DFT results

At the r2SCAN with a full core hole level, an O atom (neighbours Ga at 1.85 Å (which has 4 O), Zn at 1.96 Å (4 O), In at 2.04 Å (5 O)) in InGaZnO4 (amorphous, low density, 4.75 g/cm³) (non-defective cell, melt-quench realization 4, spectrum broadened by 1 eV, photon energies calibrated using the experimental ZnO peak) (remark: not checked against measurements; a learned potential made the glass) shows an O K-edge XAS peak cross-section (1st of 2 peaks) of 1.04 Mb and a X-ray absorption cross-section σ at the 2nd of 2 O K-edge peaks of 0.61 Mb.